Calculated properties

| formula | symmetry | system | theory | result |
|---|---|---|---|---|
| Na4PdPtAs4 | C2/m | - | PET-OMat-S (machine-learned potential) | bulk modulus K 29 GPa |
| AlGaSe3 | Cc | - | DFT-PBEsol | lattice parameter a 6.647 Å; b-axis length 11.67 Å; unit-cell edge length c 6.623 Å; mass density 4.543 g cm⁻³; average nearest-neighbor distance 2.379 Å; angle between the a and c axes of the conventional cell 108.4 degrees |
| CeAgZnAs2 | P3m1 | (11-20) surface, 6.5 Å film | DFT-PBE | average nearest-neighbor distance 2.619 Å; film thickness t from the outermost nuclear positions 4.724 Å; closest atom–atom distance 2.503 Å |
| FeTa2O6 | P42/mnm | (100) surface, 4.8 Å film | DFT-r2SCAN | largest atomic spin magnetic moment 3.566 μB |